{"compound": "cubic Laves phase NpIr2", "method": "r²SCAN", "states at the Fermi level [per eV per atom]": 1.17}
{"compound": "ordered Ba1.5Ca0.5LaTe3", "space_group": "C2/m, no. 12", "method": "r2SCAN+rVV10", "states at the Fermi level [per eV per atom]": 0.40}
{"compound": "Ag5 O6 Pb2", "space_group": "P-31m, no. 162", "method": "r²SCAN", "states at the Fermi level [per eV per atom]": 0.095}
{"compound": "Ru3 Ta4 V1", "space_group": "Pmmm, no. 47", "method": "r²SCAN", "states at the Fermi level [per eV per atom]": 0.50}
{"compound": "Ba3 Rh2 Zn4", "space_group": "C2/m, no. 12", "method": "r²SCAN", "states at the Fermi level [per eV per atom]": 0.53}
{"compound": "Ga1 Mn1 Ni1 Ti1", "space_group": "F-43m, no. 216", "method": "r²SCAN", "states at the Fermi level [per eV per atom]": 1.06}
{"compound": "Au1 Cr1 Pd4", "space_group": "C2/m, no. 12", "method": "r²SCAN", "states at the Fermi level [per eV per atom]": 0.95}
{"compound": "C1 Ge2 N1 Zr4", "space_group": "P-3m1, no. 164", "method": "r²SCAN", "states at the Fermi level [per eV per atom]": 0.39}
{"compound": "C1 N3 S4 Sc8", "space_group": "R-3m, no. 166", "method": "r²SCAN", "states at the Fermi level [per eV per atom]": 0.32}
{"compound": "YGaSn2", "space_group": "P4/mmm", "method": "r²SCAN", "states at the Fermi level [per eV per atom]": 0.35}
{"compound": "Al9 Mg2 Pd3", "space_group": "C2/c, no. 15", "method": "r²SCAN", "states at the Fermi level [per eV per atom]": 0.21}
{"compound": "Ga4 Pd5 Sr2", "space_group": "Fmmm, no. 69", "method": "r²SCAN", "states at the Fermi level [per eV per atom]": 0.39}
{"compound": "Ag4 Ca1 In2 Zn1", "space_group": "R-3m, no. 166", "method": "r²SCAN", "states at the Fermi level [per eV per atom]": 0.34}
{"compound": "B3 Fe2", "space_group": "P6_3/mmc, no. 194", "method": "r²SCAN", "states at the Fermi level [per eV per atom]": 0.26}
{"compound": "TiTa2NbB4", "space_group": "Pmm2", "method": "r²SCAN", "states at the Fermi level [per eV per atom]": 0.23}
{"compound": "Co1 Cu1 Ga1 Ti1", "space_group": "F-43m, no. 216", "method": "r²SCAN", "states at the Fermi level [per eV per atom]": 0.39}
{"compound": "Cu9 Mg2 Yb1", "space_group": "P6_3/mmc, no. 194", "method": "r²SCAN", "states at the Fermi level [per eV per atom]": 0.42}
{"compound": "Ca3 Si2 Zn1", "space_group": "Pnma, no. 62", "method": "r²SCAN", "states at the Fermi level [per eV per atom]": 0.32}
{"compound": "Cu1 K1 S3 Y1", "space_group": "P2_1/m, no. 11", "method": "r2SCAN+rVV10", "states at the Fermi level [per eV per atom]": 0.54}
{"compound": "LaSnOSe2", "space_group": "P4/nmm", "method": "r2SCAN+rVV10", "states at the Fermi level [per eV per atom]": 0.16}
{"compound": "Au1 Nb1 Pd2", "space_group": "Pmmn, no. 59", "method": "r²SCAN", "states at the Fermi level [per eV per atom]": 0.61}
{"compound": "Tl2Mn2TiTe6", "space_group": "C2/m", "method": "r2SCAN+rVV10", "states at the Fermi level [per eV per atom]": 0.42}
{"compound": "Zr2Mn3Fe", "space_group": "Ama2", "method": "r²SCAN", "states at the Fermi level [per eV per atom]": 0.88}
{"compound": "TiTa6Nb5", "space_group": "Immm", "method": "r²SCAN", "states at the Fermi level [per eV per atom]": 1.33}